Simulation summary

Calculations on the fourth transition state in the aqueous oxidation of the Ga-P bond of Ga(OH)2(H2O)-PH2 (a cluster model of GaP) by Cl2 (3 further explicit waters, etchant at 1 mol/L, multistep oxidation; at this point: Ga-P breaks) with B3LYP-D4/C-PCM yield an internuclear distance of the scissile Ga–P bond to the leaving group of 2.677 Å and an imaginary frequency magnitude of 55 cm-1.
With B3LYP-D4/C-PCM, we obtain for the third intermediate in the aqueous oxidation of the Ga-P bond of Ga(OH)2(H2O)-PH2 (a cluster model of GaP) by H2O2 with H3O⁺ (3 further explicit waters, etchant at 1 mol/L, its parts already together, multistep oxidation; at this point: with the bond whole and a new group other than water on the metal after the oxidant has split) an internuclear distance of the scissile Ga–P bond to the leaving group of 2.373 Å.
Calculations on TS2 (Ga–P hydrolysis by H2O, GaP model cluster Ga(OH)2(H2O)-PH2, aqueous phase) (6 further explicit waters, in pure water, hydrolysis; at this point: Ga-P breaks) with B3LYP-D4/C-PCM yield an internuclear distance of the scissile Ga–P bond to the leaving group of 3.161 Å and an imaginary frequency magnitude of 38 cm-1.
Calculations on the first intermediate in the aqueous oxidation of the Ga-P bond of Ga(OH)2(H2O)-PH2 (a cluster model of GaP) by HO2⁻ (3 further explicit waters, etchant at 1 mol/L, multistep oxidation; at this point: with the bond whole and no new group other than water on the metal after the oxidant has split) with B3LYP-D4/C-PCM yield an internuclear distance of the scissile Ga–P bond to the leaving group of 2.440 Å.
With B3LYP-D4/C-PCM, we obtain for the second intermediate in the aqueous cleavage of the Ga-P bond of Ga(OH)2(H2O)-PH2 (a cluster model of GaP) by acetic acid (3 further explicit waters, etchant at 1 mol/L, a path on which the metal first binds the new group; at this point: with the bond whole and a new group other than water on the metal) an internuclear distance of the scissile Ga–P bond to the leaving group of 2.630 Å.
Calculations on the intermediate species in Ga–P bond rupture through attack of OH⁻ on Ga(OH)2(H2O)-PH2 (a molecular model of GaP) in aqueous medium (3 further explicit waters, etchant at 1 mol/L, hydrolysis; at this point: with the bond broken and no new group other than water on the metal) with B3LYP-D4/C-PCM yield an internuclear distance of the scissile Ga–P bond to the leaving group of 4.095 Å.